Simulation summary

Compound & Space group & Case & Theory & Result \\
\hline
Y2SbAs & R-3m & compare: mixture & LDA & LDA equilibrium volume 25.36 Å^3/atom; E_f (LDA) -1.421 eV per atom \\
CoSnO3 (cobalt metastannate) & R-3 & compare: mixture & LDA against the same mixture & E(compound) − E(competing-phase mixture) in DFT-LDA 252 meV per atom \\